Calculated properties

At the PET-OMAD-S (machine-learned potential) level, D019 Ti3Sn (under biaxial strain of -1% in the (0001) plane) shows an E_strained − E_unstrained of 2.422 meV/atom and an average in-plane stress (tensile positive) of -2.202 GPa.
According to DFT (LDA), rhombohedral Sr4Te3 (R-3m) (-1.6% uniaxial strain parallel to [1-100]) (remark: doubtful: this method may have relaxed the cell to another structure than the given one) has an E_strained − E_unstrained of -3.451 meV/atom and a longitudinal stress in uniaxial tension (+) or compression (−) of -0.135 GPa.
At the EAM (force field) level, cubic Ni7Mg (Fm-3m) (under biaxial strain of -1% in the (001) plane) shows an E_strained − E_unstrained of 0.902 meV/atom and an average in-plane stress (tensile positive) of -1.189 GPa.
At the MACE-MPA-0 (machine-learned potential) level, cubic CuVO3 (Im-3) (+1.6% biaxial strain in (111), no Poisson relaxation) (remark: doubtful: the cells may differ in a second way, such as a distortion that only some of them made, so their differences needn't come from the stated change) shows an E_strained − E_unstrained of 1.864 meV/atom and an average in-plane stress (tensile positive) of 4.214 GPa.
At the DFT-r2SCAN level, trigonal Sc2In3AlN6 (P3m1) (+3.6% biaxial strain in (0001), no Poisson relaxation) shows an E_strained − E_unstrained of 43.36 meV/atom and an average in-plane stress (tensile positive) of 15.84 GPa.
According to PET-MAD-S 1.6 (machine-learned potential), rhombohedral Al3B4N7 (R3m) (+1% uniaxial strain parallel to [11-20]) has an E_strained − E_unstrained of 0.990 meV/atom and a longitudinal stress in uniaxial tension (+) or compression (−) of 4.021 GPa.
At the PET-MAD-S 1.6 (machine-learned potential) level, Zr8W (I4/mmm) (-0.5% biaxial strain in the (001) plane) shows an E_strained − E_unstrained of 0.226 meV/atom and an average in-plane stress (tensile positive) of -0.308 GPa.
According to CHGNet 0.3.0 (machine-learned potential), tetragonal Co9ZnGa2 (P4/mmm) (under biaxial strain of -3% in the (001) plane) has an E_strained − E_unstrained of 8.700 meV/atom and an average in-plane stress (tensile positive) of -4.462 GPa.
At the DFT-r2SCAN level, monoclinic LuBiO4 (P21/c) (-1% uniaxial strain parallel to [001]) shows an E_strained − E_unstrained of 0.809 meV/atom and a longitudinal stress in uniaxial tension (+) or compression (−) of -2.009 GPa.
According to MACE-MPA-0 (machine-learned potential), trigonal Cd3ZnSSe3 (P3m1) (-0.75% uniaxial strain parallel to [1-100]) has an E_strained − E_unstrained of 0.176 meV/atom and a longitudinal stress in uniaxial tension (+) or compression (−) of -0.274 GPa.
At the PET-OMat-S (machine-learned potential) level, trigonal Sc3As2Se (P-3m1) (uniaxial [11-20] strain of +1.5%, laterally clamped) shows an E_strained − E_unstrained of 2.036 meV/atom and a longitudinal stress in uniaxial tension (+) or compression (−) of 2.088 GPa.
According to PET-OMat-S (machine-learned potential), orthorhombic PbSiGe2 (Amm2) (+0.8% uniaxial strain parallel to [100]) has an E_strained − E_unstrained of 0.332 meV/atom and a longitudinal stress in uniaxial tension (+) or compression (−) of 0.495 GPa.